First-principles data

- CaI2 (Pnnm): PBEsol wavenumber of the lowest-lying optical phonon at the Brillouin zone centre (negative if imaginary) 33.08 cm⁻¹, mean high-frequency relative permittivity 3.984, long-wavelength refractive index n_∞ averaged over polarisation directions 1.996 [observed: CaI2 (P-3m1): refractive index = 1.8 (at 410 nm)]
- hexagonal Ca₃SeTe₂ (P6̄m2): PBE wavenumber of the lowest-lying optical phonon at the Brillouin zone centre (negative if imaginary) 54.82 cm⁻¹
- rhombohedral AgAlSSe (R3m): revPBE+D3(BJ) wavenumber of the lowest-lying optical phonon at the Brillouin zone centre (negative if imaginary) 32.98 cm⁻¹
- anatase TiO₂, -2% axial strain in the [110] direction: GFN1-xTB (tight binding) wavenumber of the lowest-lying optical phonon at the Brillouin zone centre (negative if imaginary) -106.0 cm⁻¹
- rhombohedral CaZnPI (R3m): PBE wavenumber of the lowest-lying optical phonon at the Brillouin zone centre (negative if imaginary) 66.32 cm⁻¹
- MgTiO3 (R3m): PBE wavenumber of the lowest-lying optical phonon at the Brillouin zone centre (negative if imaginary) -84.26 cm⁻¹, mean high-frequency relative permittivity 4.940, long-wavelength refractive index n_∞ averaged over polarisation directions 2.223, birefringence Δn (n_e − n_o) -0.174 [observed: MgTiO3 (geikielite (hexagonal), R-3): refractive index = 2.19 (mean index)]
- hexagonal Ge₂Sb₂Te₅ (P3̄m1), (0001)-plane biaxial strain: -2.4%: LDA wavenumber of the lowest-lying optical phonon at the Brillouin zone centre (negative if imaginary) 32.82 cm⁻¹
- rhombohedral WHf₄C₅ (R3̄m): SevenNet-0 (machine-learned potential) wavenumber of the lowest-lying optical phonon at the Brillouin zone centre (negative if imaginary) 56.91 cm⁻¹
- tetragonal AuLi₂AsSe₄ (P4̄2m): PBEsol wavenumber of the lowest-lying optical phonon at the Brillouin zone centre (negative if imaginary) 20.04 cm⁻¹
- Cs2AgSbI6 (P4/mmm): PBE wavenumber of the lowest-lying optical phonon at the Brillouin zone centre (negative if imaginary) -46.28 cm⁻¹
- RbCuTe (P4/nmm): r²SCAN+D3(BJ) wavenumber of the lowest-lying optical phonon at the Brillouin zone centre (negative if imaginary) -64.36 cm⁻¹
- orthorhombic RuSe₂ (Pnnm), fixed FeSe₂ cell: PBEsol wavenumber of the lowest-lying optical phonon at the Brillouin zone centre (negative if imaginary) 127.1 cm⁻¹
- tetragonal ordered In₀.₂₅Ga₀.₇₅N (P4̄m2): PBEsol wavenumber of the lowest-lying optical phonon at the Brillouin zone centre (negative if imaginary) 106.3 cm⁻¹
- cubic V₃Sb₇ (Im3̄m): SevenNet-0 (machine-learned potential) wavenumber of the lowest-lying optical phonon at the Brillouin zone centre (negative if imaginary) 36.80 cm⁻¹
- cubic LiRh₂As (Fm3̄m), at p = 12 GPa: PBEsol wavenumber of the lowest-lying optical phonon at the Brillouin zone centre (negative if imaginary) 201.6 cm⁻¹
- trigonal Te (P3₁21), (0001)-plane biaxial strain: -1.5%: PET-OMat-S+D3(BJ) (machine-learned potential) wavenumber of the lowest-lying optical phonon at the Brillouin zone centre (negative if imaginary) 78.90 cm⁻¹